Calculated properties

* ZrTiNb in P-6m2: LDA (VWN) (remark: doubtful: it includes the strain energy of another functional's geometry) energy of mixing ΔE_mix (reference states: ZrTi2 and ZrNb2, both in space group P-6m2) 29.51 meV atom⁻¹